First-principles data

BN in Fm-3m
functional: SevenNet-l3i5 (machine-learned potential)
remark: doubtful: it includes the strain energy of another functional's geometry
energy difference ΔE with respect to the P63/mmc phase: 2176 meV/atom

3R graphite (C)
functional: rev-vdW-DF2
energy difference ΔE with respect to the P63/mmc phase: 0.16 meV/atom

InS in F-43m
functional: PET-OMat-S (machine-learned potential)
remark: doubtful: it includes the strain energy of another functional's geometry
energy difference ΔE with respect to the P63/mmc phase: 258.0 meV/atom